At the PBEsol ΔSCF on r2SCAN+rVV10 geometries level, an O atom (in OH; bonded to H, and to C of the surface; donating an H bond to O) of reacted atomic O (turned into OH (with H from the slab, on C)) on α-cristobalite SiO2(101) with 4.9 OCH3 per nm² (coverage 0.61 per nm²) (remark: its lab check passed, but had no case like this; other products may be lower) shows an O 1s BE (vs. E_vac of the adsorbate-free surface, one-point calibration to experiment) of 537.25 eV and an O 1s core-level shift with respect to the substrate line of 0.39 eV.
According to HSE06 ΔSCF on r2SCAN+rVV10 geometries, a surface O atom (bonded to 3 Al, and to Ta of the adsorbate; 0.2 Å above the adsorbate-free surface's top heavy atom) beside intact adsorbed Ta(NtBu)(NEt2)3 on Al2O3(0001) (α phase, clean surface) (coverage 0.73 per nm²) (remark: its lab check passed, but had no case like this; partly dissociated, with a bond stretched by over 18%) has an O 1s BE (vs. E_vac of the adsorbate-free surface, one-point calibration to experiment) of 535.68 eV and an O 1s core-level shift with respect to the substrate line of 0.44 eV.
At the r2SCAN ΔSCF on r2SCAN+rVV10 geometries level, an O atom (bonded to O and In of the surface) of adsorbed atomic O on (111)-oriented bixbyite In2O3 with a bare surface (coverage 0.56 per nm²) (remark: a bond of the surface opens) shows an O 1s BE (vs. E_vac of the adsorbate-free surface, one-point calibration to experiment) of 535.68 eV, an O 1s core-level shift with respect to the substrate line of 0.74 eV, an O 1s BE shift from the substrate line (initial-state part only) of 0.11 eV and an O 1s XPS shift due to final-state effects, measured from the substrate's own peak of 0.63 eV.
At the r2SCAN ΔSCF on r2SCAN+rVV10 geometries level, an O atom (bonded to C, and to 2 Hf of the surface) of intact adsorbed CO2 on bare monoclinic-phase HfO2 (001) substrate (coverage 0.95 per nm²) (remark: its lab check passed, but had no case like this; the surface is metastable, as it has a lower form) shows an O 1s BE (vs. E_vac of the adsorbate-free surface, one-point calibration to experiment) of 538.47 eV, an O 1s core-level shift with respect to the substrate line of 2.42 eV, an O 1s BE shift from the substrate line (initial-state part only) of 1.45 eV and an O 1s XPS shift due to final-state effects, measured from the substrate's own peak of 0.97 eV.
According to r2SCAN ΔSCF on r2SCAN+rVV10 geometries, a surface O atom (bonded to Zn, and to Si of the adsorbate; accepting an H bond from O; 0.6 Å above the adsorbate-free surface's top heavy atom) beside reacted SiH4 (split into SiH3 (on O) and H (on Zn)) on ZnO(0001) (wurtzite, hydroxylated, 5.6 bridging OH/nm²) (coverage 0.92 per nm²) (remark: its lab check passed, but had no case like this; the slab has an unscreened polarization field; the slab's own field lowers the top's lines by roughly 0.2 eV against the substrate's; other products may be lower) has an O 1s BE (vs. E_vac of the adsorbate-free surface, one-point calibration to experiment) of 533.51 eV, an O 1s core-level shift with respect to the substrate line of 0.23 eV and an O 1s BE shift from the substrate line (initial-state part only) of -0.74 eV.
At the PBEsol ΔSCF on r2SCAN+rVV10 geometries level, a surface O atom (bonded to Ga, and to Si of the adsorbate; 0.5 Å above the adsorbate-free surface's top heavy atom) beside reacted Si2Cl6 (split into Cl4Si2 (on O) and 2 × Cl (on Ga)) on clean β-Ga2O3(010) surface (coverage 0.73 per nm²) (remark: its lab check passed, but had no case like this; the surface is metastable, as it has a lower form; other products may be lower) shows an O 1s BE (vs. E_vac of the adsorbate-free surface, one-point calibration to experiment) of 537.16 eV and an O 1s core-level shift with respect to the substrate line of 0.73 eV.
According to PBEsol ΔSCF on r2SCAN+rVV10 geometries, an O atom (in C5O5W; bonded to C; O-C 1.14 Å; one of 3 alike) of the adsorbed product of the step W(CO)6 → W(CO)5* + CO* on clean Ir(111) surface (coverage 0.98 per nm²) (remark: its lab check passed, but had no case like this; the product may have lower forms) has an O 1s binding energy (referenced to the Fermi level, calibrated to one measured line) of 532.13 eV.
At the PBEsol ΔSCF on r2SCAN+rVV10 geometries level, an O atom (in CO; bonded to C) of the adsorbed product of the step CoCp(CO)2 → Co(C5H5)(CO)* + CO* on clean Ni(111) surface (coverage 1.20 per nm²) (remark: its lab check passed, but had no case like this; the product may have lower forms) shows an O 1s binding energy (referenced to the Fermi level, calibrated to one measured line) of 530.87 eV.